| formula | symmetry | case | theory | remark | result |
|---|---|---|---|---|---|
| Mg dissolved interstitially in a-SiCN:H with 39% H | - | in the +1 charge state, mean over the most stable site of each cell | r2SCAN meta-GGA | the glass is a bond-switching model; charge or spin leaves the guest in some cells | Bader charge on the Mg atom 1.41 e; total spin magnetic moment 1 Bohr magnetons |
| one Mg atom on free-standing monolayer 1H-WSe2 with one Se vacancy in the upper face | - | where it lands from below | r²SCAN+rVV10 | - | Bader charge on the Mg atom 0.98 e; m_Hirshfeld(Mg) 0.65 Bohr magnetons; total spin magnetic moment 0 Bohr magnetons; nearest-neighbor Mg–Se distance 2.71 Å |
| NiAl | Pm-3m | Mg migration by the vacancy mechanism, on Al's site, paired with a vacancy of Al | r2SCAN meta-GGA | - | Bader atomic charge of magnesium in the transition-state configuration 1.59 e; μ(Mg) at the transition state 0.0 Bohr magnetons; relaxation volume ΔV_rel at the transition state 3.3 Å^3; d_min(Mg-Ni) at the TS 2.52 Å; d_min(Mg-Al) at the TS 2.80 Å |
| single Mg atom on freestanding pristine monolayer 1T-TiS2 | - | in its adsorbed configuration | r²SCAN+rVV10 | - | Bader charge on the Mg atom 1.68 e; nearest-neighbor Mg–S distance 2.33 Å |